First-principles data

(010) TiMo$_8$ surface (space group C2/m), 4.4 Å thick film | DFT (r2SCAN) | mean distance to the closest neighbouring atom: 2.542 Å | slab thickness between the outermost nuclei: 2.373 Å | separation of the closest pair of atoms: 2.510 Å